First-principles data

formula; symmetry; system; method; remark; result
AlAuAg; Fmm2; -; DFT (PBEsol); -; "density of electronic states g(E) within roughly 0.4 eV on either side of the Fermi level 0.240 states/eV per atom; alloy formation enthalpy from the I4/mmm parent compounds Au2Al and Ag2Al -23.86 meV atom⁻¹"
Mg2Pd4AuBi; R-3m; (11-20) surface, 11.3 Å film; DFT (PBEsol); -; density of electronic states g(E) within roughly 0.2 eV on either side of the Fermi level 0.472 states/eV per atom
RuCaBa2O6; I4/m; -; DFT (r2SCAN); not the ground state; heat of formation -2.47 eV atom⁻¹
Al3Cu2; Fmmm; -; DFT (PBEsol); -; density of electronic states g(E) within roughly 0.4 eV on either side of the Fermi level 0.342 states/eV per atom
Ga2BaO4; Ama2; neutral Ba monovacancy (V_Ba), 42-atom cell, from the pure elements; hybrid DFT (HSE06); -; E_f 9.79 eV
TiCsO6I; P312; (11-20) face, 10.4 Å film; hybrid DFT (HSE06); -; calculated min. direct gap 3.953 eV
ZnRhSr; P4/nmm; (100) face, 9.0 Å film; r²SCAN+rVV10+SOC; -; surface energy 1.05 J m-2
CuPN2; Fdd2; -; DFT (PBEsol); doubtful: it relaxed to a cell whose proportions differ from the given one's by over 8%; electron effective mass m* 0.42 mₑ
CaMg2PBi; P3m1; (11-20) surface, 8.9 Å film; optPBE-vdW; -; calculated bandgap 0.86 eV
Ga2BP3; Cm; (010) surface, 5.4 Å film; HISS; -; conduction band minimum below the vacuum level 5.82 eV
TlHfSe2Cl; P21/m; -; hybrid DFT (HSE06); -; "lattice parameter a 8.817 Å; b lattice parameter 3.848 Å; c-axis lattice parameter 9.055 Å; mass density 6.445 g/cm³; mean NN distance 2.688 Å; cell angle beta (conventional cell) 104.8 degrees"
ScZnGaAl; Pmmm; neutral Al-on-Sc antisite, 32-atom cell; DFT (r2SCAN); -; "mean outward NN displacement Δr around the defect -0.039 Å; max. displacement of host atoms 0.056 Å"
VCa6O8; I4/mmm; neutral native Ca interstitial (Ca_i), 30-atom cell, from the pure elements; OFR2; doubtful: it includes the strain energy of another functional's geometry; E_f -2.19 eV
ZnSrOTe; P6_3mc; neutral Zn-on-Sr antisite defect (Zn_Sr), 32-atom cell; DFT (r2SCAN); -; "mean outward NN displacement Δr around the defect -0.403 Å; max. displacement of host atoms 0.408 Å"
ordered Sc2Mg0.5Zn0.5Ga; P4/mmm; -; DFT (PBEsol); -; "density of electronic states g(E) within roughly 0.4 eV on either side of the Fermi level 0.667 states/eV per atom; alloy formation enthalpy from the Fm-3m parent compounds Sc2ZnGa and Sc2MgGa -0.655 meV atom⁻¹"
antifluorite Li2S; -; (110) face, 8.0 Å film; vdW-DF; doubtful: it includes the strain energy of another functional's geometry; surface energy 0.67 J m-2
WMoZrO8; P3m1; -; DFT-LDA; doubtful: it includes the strain energy of another functional's geometry; alloy formation enthalpy from the P-3m1 parent compounds ZrMo2O8 and ZrW2O8 0.209 meV atom⁻¹
AuSrP; I4_1md; (100) face, 10.7 Å film; rev-vdW-DF2; -; work function 3.55 eV
YBa2O3F; P4/nmm; (100) face, 8.7 Å film; DFT (r2SCAN); -; surface energy 0.67 J m-2
Hf3Ta2NbC6; P3m1; V substituting for Ta (site 1 of 2), 1 in 6; DFT (PBEsol); -; substitutional energy 0.85 eV
Ge2Te3; R-3m; (11-20) surface, 4.1 Å film; DFT-LDA; -; density of electronic states g(E) within roughly 0.2 eV on either side of the Fermi level 0.594 states/eV per atom
MgO; Fm-3m; Ti substituting for Mg, 1 in 27; DFT (PBEsol); -; "net spin magnetic moment per cell 1.926 μB; highest spin moment of any atom 1.319 μB"
VCaO2; C2/m; -; PBEsol+U; -; highest spin moment of any atom 2.357 μB
YAuGa6; P4/mmm; neutral Au vacancy, 32-atom cell; r²SCAN+SOC; -; density of electronic states g(E) within roughly 0.4 eV on either side of the Fermi level 0.266 states/eV per atom